Cs4S2SeTe3 (space group Pm, monoclinic) by r2SCAN+rVV10 => K0 15 GPa
molybdenum carbide (Mo3C2) (space group C2/m, monoclinic) by DFT (LDA) => shear modulus 164 GPa, modulus of elasticity in tension 407 GPa
Ti2Mo2C3 (space group C2/m), (201) surface by DFT (r2SCAN) => surface formation energy 2.5 J m-2
hafnium niobium nitride (Hf6NbN8) (space group Fm-3m, cubic) by DFT (r2SCAN) => E_f -1.8 eV atom⁻¹
sodium indium oxide (NaInO2) (space group I4_1/amd, tetragonal), temperature: 300 by Boltzmann equation in PET-MAD, on a structure that the potential relaxed and DFT didn't => relative weight of the Wigner coherence term in κ_lat at 300 K (BTE with an ML interatomic potential) 4.45 %, fractional four-phonon scattering rate Γ4/Γ_tot of heat-carrying phonons at 300 K from the Boltzmann transport equation (BTE) using an ML interatomic potential 20.8 %, mean free path above which phonons carry half of the heat at 300 K (Boltzmann transport, machine-learned potential) 56.5 nm, lattice thermal conductivity κa at 300 K (Boltzmann transport, ML potential) 10.06 W/(m K), κ_lat along the b axis at 300 K from the phonon Boltzmann equation with a machine-learned potential 10.06 W/(m K), phonon thermal conductivity along the c axis at 300 K from the BTE with an ML potential 8.85 W/(m K)
Ti11N20 (space group P4/mmm) by DFT (r2SCAN) => mass density 4.03 g/cm^3, energy above the lowest-energy combination of other phases 130 meV/atom, cohesion energy 6.04 eV atom⁻¹, electronic density of states at the Fermi level N(EF) 0.40 per eV per atom
potassium yttrium oxide (KYO2) (space group R-3m, rhombohedral) by r2SCAN+U => E_f -3.1 eV atom⁻¹
CO3Ti4 (space group Pm-3m, cubic) by DFT (r2SCAN) => mean interband contribution to Im ε between 800 and 2500 nm 42.5, spectrally averaged (700–1350 nm) volume-normalised absorption of a small nanosphere in water 2.4 μm² per μm³, spectrally averaged (400–700 nm) volume-normalised absorption of a small nanosphere in water 41.5 μm² per μm³